First-principles data

3R-MoS2 (space group R3m), sheet, 2 layers / PBE+D3(BJ) / cleaving energy 0.55 J m-2